Simulation summary

orthorhombic NaNi<sub>5</sub>Ge<sub>3</sub> in Cmcm; DFT (r2SCAN); B<sub>0</sub> 115 GPa
D03 Ta<sub>3</sub>W, metal: Al; DFT (r2SCAN); cathodic limit vs. Al 0.29 V; gravimetric aluminum storage capacity in the initial reduction step 55 mAh/g
monoclinic Cu<sub>2</sub>InSe<sub>2</sub>S in C2/m; hybrid DFT (HSE06); computed band gap E<sub>g</sub> 0.3 eV
monoclinic Tb<sub>6</sub>HgSe<sub>4</sub> in C2/m; r2SCAN+rVV10; cell volume per atom 26 Å3/atom
rhombohedral Sb<sub>8</sub>Te<sub>9</sub> in R-3m; r2SCAN+D4; net magnetic moment μ 0.0 μ_B/atom
orthorhombic Au<sub>12</sub>ZnIn<sub>3</sub> in Pmm2, (0 1 0) slab; DFT (r2SCAN); WF 4.7 eV
cubic RhSbSe in P2<sub>1</sub>3; DFT (r2SCAN); high-frequency dielectric constant ε<sub>∞</sub> (r2SCAN) 19.67
cubic Be<sub>15</sub>MoO<sub>16</sub> in I-43m, non-spin-polarized; DFT (r2SCAN); cell volume per atom 7 Å3/atom